Formula, Space group, Case, Method, Remark, Result
Al₂SbAsO₆, No. 146, -, an optimally tuned hybrid with spin-orbit coupling, -, calculated band gap 5.40 eV
Na₃NiO₃, No. 2, -, r²SCAN, -, volume 13.4 Å³/atom
PaUTc₂, No. 225, -, r²SCAN, -, largest atomic moment 1.81 μB; size of the spin polarisation at Fermi level 42 %
YOsIrB₂, No. 22, nonmagnetic calculation, r²SCAN, -, density 11.21 g/cm³; cohesive energy 7.07 eV/atom; states at Fermi level 0.212 per eV per atom
NdAu₄Sb₁₂, No. 204, -, r²SCAN, -, energy of formation -0.05 eV/atom
BPS3, R3, -, r2SCANh, -, net moment 0.00 μB/atom
Ta₇Fe₃B₈, No. 191, -, GGA-PBE, -, energy of formation -0.71 eV/atom
Rb₂Sn(BO₃)₂, No. 166, -, r²SCAN, -, calculated band gap 3.15 eV
strontium metaborate, No. 15, -, r²SCAN, -, density 3.35 g/cm³; cohesive energy 6.56 eV/atom
LaW₂Si₂C, No. 123, -, r²SCAN, -, calculated band gap 0.00 eV
NiPtAs, No. 189, -, r²SCAN, -, density 12.94 g/cm³; energy above competing phases 205 meV/atom; cohesive energy 4.54 eV/atom; states at Fermi level 0.71 per eV per atom
copper(I) bromide, No. 63, -, r2SCAN+D4, -, net moment 0.00 μB/atom
Mn(NH₃)₂I₂, No. 55, -, r2SCAN+rVV10, -, volume 15.0 Å³/atom
Tl₂PbSnS₄, No. 9, -, r2SCAN+rVV10, -, energy of formation -0.53 eV/atom
Ta₄VB₄, No. 12, -, GGA-PBE, -, volume 11.7 Å³/atom
T-lanthanum cuprate, No. 139, "double counting: following, kelvin: 600", "PBEsol+DMFT at 600 K, paramagnetic", -, lasting local moment by DMFT 0.8 μB; largest instantaneous local moment along one axis by DMFT 0.92 μB
Li₂PtP, No. 194, -, r²SCAN, -, volume 14.4 Å³/atom
FeNi₃Si₂, No. 164, -, r²SCAN, -, largest atomic moment 2.28 μB; magnetisation 0.00 T; size of the spin polarisation at Fermi level 0.0 %; lead of parallel spins over the best other order -62 meV per magnetic atom
Li₂Mn₃Te₂O₁₂, No. 148, -, r²SCAN, -, net moment 0.00 μB/atom
Ba₂PbI₆, No. 189, -, r2SCAN+rVV10, -, density 5.87 g/cm³; energy above competing phases 14 meV/atom; cohesive energy 3.44 eV/atom
Ba₂TcO₃(OH)₂, No. 10, -, r²SCAN, -, energy of formation -2.07 eV/atom
silver tetrachlorogallate, No. 2, -, HSE, -, calculated least direct gap 4.72 eV
LiV₂O₅, No. 1, -, r2SCAN+U, -, density 3.40 g/cm³; energy above competing phases 15 meV/atom
Os₇Si, No. 187, -, r²SCAN, the magnetic order is undecided, net moment 0.07 μB/atom